Simulation summary

Hg4SeTe3 [P-43m], -3.6% uniaxial strain along [111], other dimensions held | PBE (remark: doubtful) | d_max from Se to its first coordination shell: 2.785 angstrom
Cd2Ge2N3Br3 [R3] | HSE06 | theoretical band gap: 0.6 eV
CuAl3 [Pm-3m, no. 221] | LDA (remark: without LO-TO splitting) | highest optical phonon frequency at Γ: 345 cm⁻¹
Pb3SnS4 [P4/mmm, no. 123], (110) in-plane biaxial strain of +2.4% | PET-OMat-S (machine-learned potential) | atomic volume: 28 Å³ per atom